Compound, Symmetry, measured, Method, Shear modulus [GPa], Tensile modulus [GPa]
Li3NbO4, #2, -, DFT-r2SCAN, 31, 78
MgAuSb, #216, -, r2SCAN+rVV10, 29, 77
quartz (SiO2), #154, "shear modulus 29.47 GPa (quartz, single crystal, for shear mode of quartz microbalance plate, not isotropic average), Young's modulus 76 GPa (quartz, single crystal, whisker, along whisker axis)", DFT-r2SCAN, 44, 96
LuVO3 perovskite, -, -, r2SCAN+U, 95, 248
PdSiTeO6, #149, -, DFT-r2SCAN, 83, 213
Cr2OsO6, #136, -, DFT-r2SCAN, 112, 292
Fe3GaAl2, #12, -, DFT-r2SCAN, 82, 205
MgZnGe2As3P, #1, -, r2SCAN+rVV10, 37, 93
Zr2Fe, I4/mcm, -, DFT-r2SCAN, 19, 54
Sr2TiVN4, #129, -, DFT-r2SCAN, 50, 132
Au3GaO4, #65, -, DFT-r2SCAN, 48, 131
Mn12RuSn3, #229, -, DFT-r2SCAN, 61, 148
ZnSiN2, #92, -, DFT-r2SCAN, 108, 277
BaCa2(AsO4)2, #148, -, DFT-r2SCAN, 38, 99
NaSbF6, #206, -, DFT-r2SCAN, 13, 34
La2MnCd2P4, P21/m, -, DFT-r2SCAN, 34, 88
NaLiMgTe2, #156, -, r2SCAN+rVV10, 15, 38
CaMn3O4, #31, -, DFT-r2SCAN, 20, 57
FeNi2Al3, #164, -, DFT-r2SCAN, 95, 238
HgSc5Cr5F30, I-4, -, r2SCAN+U, 47, 122
Mg2SiB48C2, C222, -, DFT-r2SCAN, 218, 490
MgCo6P4, P-6m2, -, DFT-r2SCAN, 101, 261
As2Te3, #14, -, r2SCAN+D4, 11, 28
CaSnCl6, #148, -, DFT-r2SCAN, 14, 34
K3Mn5Al3SbO18, P1, -, r2SCAN+rVV10, 35, 89
LaMoN3, #33, -, DFT-r2SCAN, 69, 181
Lu2Ta3ReRu8OsSn5, #25, -, DFT-r2SCAN, 105, 269
CuCo2O4, I41/amd, -, r2SCAN+U, 90, 237
RaOs2O6, #162, -, DFT-r2SCAN, 35, 93
TiNb3O6, #148, -, r2SCAN+U, 79, 204
Mg10NbV5O16, #8, -, r2SCAN+U, 120, 292
Ti2FeRh2Sn2, #115, -, DFT-r2SCAN, 59, 156